First-principles data

Compound  Space group  Case  Theory  Remark  Result
orthorhombic TiPtSi2 (100)  Pmn21  6.1 Å thick  PBE  -  mean nearest-neighbour distance 2.511 angstrom; slab thickness d between the centres of the outermost atoms 4.317 angstrom; separation of the closest pair of atoms 2.443 angstrom
TlGaSe2  I4/mcm  -  r2SCAN  -  ΔHf -0.68 eV atom⁻¹
Bi2Se2Te  -  neutral selenium on the tellurium site (Se_Te) in a sheet, 35 atoms/cell  rSCAN  -  IP 6.26 eV
orthorhombic Ge3SiO8  Pmmm  gallium-for-germanium substitution (Ga_Ge) (site 3 of 3), substitution level 1/12  vdW-DF2  doubtful: it includes the strain energy of another functional's geometry  substitution energy E_sub 0.09 eV
monoclinic CdHgIn2Al2O8  Pm  -  PBE  -  ΔHf -1.75 eV atom⁻¹
purple plague (AuAl2)  Fm-3m  (111) face, 6.9 Å thick  LDA  -  surface energy σ 1.25 J/m2
ilmenite-type nickel titanate  -  chromium-for-nickel substitution (Cr_Ni), substitution level 1/8  PBEsol  not the ground state; doubtful  largest atomic spin magnetic moment 2.286 Bohr magnetons
half-Heusler IrMnSb  F-43m  neutral missing iridium atom (v_Ir), 24 atoms/cell  PBEsol  -  average outward movement of the atoms coordinating the defect site -0.137 angstrom; maximum host-atom displacement 0.167 angstrom
tetragonal SiGe3  P-4m2  -  HSE06  -  calculated energy band gap 0.94 eV
monoclinic Ca6Ge2SO  C2/m  -  LDA  doubtful: it includes the strain energy of another functional's geometry  ΔHf -1.48 eV atom⁻¹
tetragonal PbGeTi2O6  I4mm  -  PBEsol+U  -  calculated energy band gap 2.07 eV
orthorhombic SnSiO4  C2221  -  SevenNet-l3i5 (machine-learned potential)  -  Debye temperature from elastic wave velocities 270.6 K